Compound & Symmetry & System & Theory & Remark & Result \\
\hline
N diffusion into the Al/Ni-terminated NiAl(110) surface & - & adsorbed nitrogen at 5.7 atoms per nm² (4 per cell), only the most loosely bound atom below the surface, moving from its most favorable site at most 2.15 Å deep to the most favorable one between 2.15 and 4.3 Å deep & rev-vdW-DF2 & not checked against measurements & ZPE-uncorrected overall barrier 0.07 eV; zero-point energy correction to the barrier -0.02 eV; frequency prefactor evaluated at 300 °C 7e+12 s⁻¹ \\
As dangling bond (backed by two Ga and one In) with added OH near the interface of Al2O3 on In0.5Ga0.5As(110) & - & interface 2: lower (110) face of In₀.₅Ga₀.₅As abutting Al₂O₃, 1.0 Å into In₀.₅Ga₀.₅As & r²SCAN & one site in one model; the site was built around H, so may be tight; a lower structure may be missing; the passivant also bonds to other atoms; not checked against measurements & passivation reaction energy (negative if exothermic) exchanging atoms with O₂ molecules and H₂ molecules at a Fermi level at mid-gap of In₀.₅Ga₀.₅As -1.70 eV; ΔE_pass for H₂O → 1/2 H₂ passivation (exothermic < 0), E_F at midgap of In₀.₅Ga₀.₅As 0.79 eV \\
non-crystalline In–Ga–Zn oxide with [In]:[Ga]:[Zn] = 10:1:1 & - & O atom (bonded to 3 In and 1 Ga; 2.52 Å from the defect) at an O vacancy holding two H (charge 0; as two H on metals; the missing O was bonded to 2 In and 1 Ga; nearest metals In at 1.8 Å, In at 2.1 Å, Ga at 2.9 Å, In at 3.2 Å and In at 3.5 Å) & HSE06 on r2SCAN geometries & such values missed their lab check; a learned potential made the glass & nuclear quadrupole coupling constant C_Q of ¹⁷O -3.26 MHz \\
MgO & Fm-3m & N on O's site next to a vacancy of Mg, charge -1, spin 1, about C2v symmetry, nucleus: Mg with 5 O at 2.01 to 2.09 Å and 1 N at 2.24 Å, 2.24 Å from the atom with the most spin & r2SCAN on HSE06 geometries & - & C_Q(²⁵Mg) 3.97 MHz; Voronoi spin population of the atom 0.029 electrons \\
the reaction AlClF2* → AlF2* + Cl* on Al/Ru-terminated RuAl(110) & - & - & optB88-vdW//rev-vdW-DF2 & this method puts whole depositions too far uphill & reaction energy for separately adsorbed reactants and products 0.05 eV \\
van der Waals heterostructure of monolayer GaS on polar monolayer Ga₂Te₃ (α-In₂Se₃ structure) & - & 2×2 GaS on the octahedral side of a √3×√3 polar layer strained to match, 30° twist, P away from GaS & rev-vdW-DF2 with spin-orbit coupling & not checked against measurements; rough, as the gap is nearly or fully closed & valence band maximum relative to the vacuum above, at Γ in the supercell's folded zone -5.219 eV; VBM weight on layer 1 from the bottom 100 %; VBM weight on layer 2 from the bottom 0.00 %; conduction band minimum relative to the vacuum above (at 0.13 of the way from M to K in the supercell's folded zone) -5.073 eV; share of the CBM partial charge density in layer 1 from the bottom 99 %; share of the CBM partial charge density in layer 2 from the bottom 1 % \\
tetragonal rutile tin dioxide & - & N–Al defect pair (N_O–Al_Sn), charge -1, spin 1/2, about C2v symmetry, nucleus: O with 3 Sn at 2.05 to 2.07 Å, 3.22 Å from the atom with the most spin, mean of 2 alike & DD-PBE0 on HSE06 geometries & - & isotropic ¹⁷O HFCC 2.55 MHz; axial component of the ¹⁷O hyperfine tensor, (A∥ − A_iso)/2 0.32 MHz; C_Q(¹⁷O) 6.32 MHz; Voronoi spin population of the atom -0.003 electrons \\
gaseous Mo(NtBu)F2 & - & name: (tert-butylimido)difluoromolybdenum & binary-encounter-Bethe (BEB) theory on G0W0 levels//ωB97X-D3(BJ) & not checked against measurements & maximum total EI cross section 20.4 Å²; electron energy at which the ionization cross section peaks 83 eV \\
cubic diamond (carbon) & - & Ir at a substitutional site, charge 0, spin 1/2, about C3v symmetry, nucleus: C with 3 C at 1.50 Å and 1 Ir at 1.84 Å, 1.84 Å from the atom with the most spin & r2SCAN on HSE06 geometries & in a test radical the isotropic part was over 25% off the all-electron value & A_iso(¹³C) 66.9 MHz; axial component b of the carbon-13 hyperfine tensor (A∥ = a + 2b) 36.2 MHz \\
the reaction Si2H6* → 2 SiH3* on Si-terminated IrSi(011) (axes b < a < c) precovered with 5.1 F per nm² & - & 1.57 nm² cell & rev-vdW-DF2 & not checked against measurements; an adsorbed state may be short-lived; it may split as it lands & reaction energy for separately adsorbed reactants and products -2.51 eV \\
interstitial H in amorphous In-Mg oxide (In:Mg = 5:1) & - & 145-atom sample no. 2, Fermi level at the conduction band minimum, against ½H2 & r²SCAN & a learned potential made the glass; the activation energy is too high, to judge by measurements on In-Ga-Zn oxides & E_f + E_m (lowest formation energy, long-range migration barrier), q = +1 -0.13 eV \\
Rh(Me-amd)(CO)₂ + CH₃ → Rh(CH₃NC(CH₂)NCH₃)(CO)₂ + CH₄ in the gas phase & - & Me-amd: N,N'-dimethylacetamidinate & ωB97X-D3(BJ) & - & net atomic charge of Rh in the first product by Hirshfeld partitioning 0.22 e; C-H bond length in the second product (bond formed by the reaction) 1.10 Å; Mayer bond index for the C-H bond formed in the second product 1.00; q_Hirshfeld(C) in product 2 -0.17 e \\
interstitial O in the near-interface region of the Al₂O₃/Al₀.₂₅Ga₀.₇₅N(0001) system & - & 5.9 Å into the Al0.25Ga0.75N from interface 1, the Ga face, (0001), of Al0.25Ga0.75N against Al2O3, bonded to 1 Al + 3 Ga at charge +2, bonded to 1 Al + 2 Ga at charge -2 & r²SCAN & one site in one model; a metastable level in HSE06; includes a wider rearrangement of the stack; the defect moves or rebonds away from this site; the same calculation in HSE06 missed its lab check & E(+2/+1) − E_V, with E_V of Al₀.₂₅Ga₀.₇₅N 1.08 eV; E(+1/0) − E_V, with E_V of Al₀.₂₅Ga₀.₇₅N 1.09 eV \\
InSb (space group F-43m) doped with 4.5×10²⁰ cm⁻³ Be occupying 3.12% of the In sublattice & - & ordered doping with neutral centers, lattice parameters constrained to undoped r2SCAN+rVV10 values, excluding spin-orbit coupling & HSE06 on r2SCAN geometries & this method missed its lab check & energy upshift ΔE of the fundamental absorption edge 0.409 eV; hole Drude effective mass 0.376 m₀; unscreened plasma frequency 1.29 eV \\
β-Si₃N₄(10-10) with surface group densities of 4.5 nm⁻² for NH₂ and 4.5 nm⁻² for NH & - & etch step (*N)2SiF2 + HF(g) + HF(g) → (*N)SiF3 + *NH + HF(g) (HF breaking the Si-N back bond, with a second HF as the proton's relay; once the site has reacted with 1 HF), computational cell spanning 1.32 nm² in the surface plane & r2SCAN+rVV10 & so low a frequency is only rough & lower bound on the imaginary frequency of the transition state 193 cm⁻¹ \\
V_Si near the interface in SiO₂/4H-SiC model 3, with SiO₂ on both polar faces & - & Si face ((0001)) of 4H-SiC in contact with SiO₂, interface 1, 0.6 Å in on the 4H-SiC side, 3 C + 1 O neighbours bonded & HSE & one site in one model; a metastable level; the defect moves or rebonds away from this site; includes a wider rearrangement of the stack; this method missed its lab check & 0/-1 trap level above the valence band edge of 4H-SiC 2.42 eV; E_CBM − ε(0/-1) in 4H-SiC 0.71 eV; 0/-1 trap level above the valence band edge of amorphous SiO₂ 4.94 eV; thermodynamic transition level (0/-1), energy below the conduction band minimum of amorphous SiO₂ 2.53 eV \\
*SiH₃CH₃ decomposition to *CH₃ + *SiH₃ over the Si-terminated (111) facet of NiSi₂ already covered by 15.6 Ni adatoms per nm² & - & 1.15 nm² of surface per periodic cell & harmonic transition-state theory on optB88-vdW//rev-vdW-DF2 & the same calculation in rev-vdW-DF2 missed its lab check on clean surfaces' barriers & log10 of the forward rate constant in s⁻¹ at 200 °C 3.7; log10 of the forward rate constant in s⁻¹ at 300 °C 5.2; log10 of the forward rate constant in s⁻¹ at 400 °C 6.3; log10(k_rev/s⁻¹) at 300 °C, per site at unit coverages 8.1; log10 of the reaction probability per incident gas molecule at 300 °C 0.0 \\
m-hafnia & - & In–F defect pair (In_Hf–F_O), charge -1, spin 1/2, on the O site with 3 Hf at a mean 2.08 Å, about C1 symmetry, nucleus: F with 2 Hf at 2.09 to 2.18 Å, 1 In at 2.28 Å and 1 O at 2.37 Å, part of the defect, 2.28 Å from the atom with the most spin & HSE & this charge is never the stable one; in a test radical the isotropic part was over 25% off the all-electron value & isotropic part of the fluorine-19 hyperfine coupling 685 MHz; ¹⁹F dipolar hyperfine coupling T (A∥ = A_iso + 2T) 41.0 MHz \\
wurtzite aluminum nitride & - & C–Be defect pair (C_N–Be_Al), lowest-energy configuration for each charge state & HSE & not checked against measurements & (-/0) acceptor level above the valence band 1.75 eV; shift per unit pressure of the (0/-1) defect level measured from the valence band edge, E_T − E_V -3 meV/GPa; pressure coefficient of the depth of the (0/-1) charge transition level below the conduction band edge 46 meV/GPa \\
GaSb(110) surface without adsorbates & - & reaction Te (adatom) + Sb (top layer) → Te (top layer) + Sb (adatom) (an adatom's exchange into the top layer), cell cross-section 1.58 nm² parallel to the surface & transition-state theory on RPBE//r2SCAN+rVV10 & not checked against measurements & log k (base 10, s⁻¹), 400 °C 7.4; log k (base 10, s⁻¹), 550 °C 8.4; log k (base 10, s⁻¹), 700 °C 9.1 \\
one Pd atom filling a single Ta vacancy 3.3 Å beneath the Si-terminated (10-12) facet of TaSi₂ & - & - & r2SCAN+rVV10 on rescaled rev-vdW-DF2 geometries & the same calculation in rev-vdW-DF2 missed its lab check on pure metals & Pd_Ta defect formation energy with chemical potentials from solid Pd and solid Ta 1.61 eV; energy of the impurity at this site relative to the same kind of site 4.2 Å deep (negative means more stable here) -0.48 eV \\
SiO₂-covered Si(001) & - & Si dangling bond (backed by three O) with added S (charge -1; 2.9 Å into the amorphous SiO2 from the interface; nearest its centre are S at 1.0 Å, Si at 1.0 Å and O at 2.3 Å) in a stack & PBEsol on HSE06 geometries & atoms' shifts narrowly missed their lab check; one small model of the interface & initial-state O 1s core-electron binding energy shift (ΔCEBE) induced by the defect on one atom lying 3.6 Å from its centre, the highest in value of 3 classes at that radius -0.42 eV; change in initial-state Si 2p binding energy caused by the defect at one atom 3.6 Å from its centre -0.63 eV; initial-state ΔBE(Si 2p) due to the defect (avg. of 2 atoms, 3.8 Å from defect center) -0.79 eV; initial-state ΔBE(O 1s) due to the defect (avg. of 2 atoms, 3.8 Å from defect center) -0.53 eV; initial-state ΔBE(O 1s) due to the defect (avg. of 2 atoms, lower ΔBE of 2 site types 4.5 Å from defect center) -0.61 eV; defect-induced initial-state O 1s binding-energy shift for one atom 4.5 Å from the defect center (higher-valued of 2 site types at that distance) -0.50 eV \\
adsorbate-free β-phase Ga₂O₃(010) & - & ordered monolayer of the alcohol C18H38O (R-OH → RO* + H*, R = octadecyl, H* on a surface anion) & BEEF-vdW on rev-vdW-DF2 geometries & this kind of calculation missed its lab check; at one density or more, includes a rearrangement of the surface & surface coverage that minimizes the energy per molecule (out of 1.46, 2.91 and 4.37) 1.46 molecules/nm² \\
rock-salt Al₀.₇₅Sc₀.₂₅N co-doped with 8.33 at.% Ca and 8.33 at.% Zr (cation basis) & - & zero pressure, one Al₂₈Sc₁₂Zr₄Ca₄N₄₈ SQS & GGA-PBEsol & not checked against measurements & a 4.299 Å \\